CdCuPb₂O₄ (I4mm) was studied in r2SCAN+rVV10, where its formation energy equals -0.96 eV/atom.
Within DFT (PBE), DyFe₄B₄ (P4₂/n) is found to have a formation energy of -0.49 eV/atom.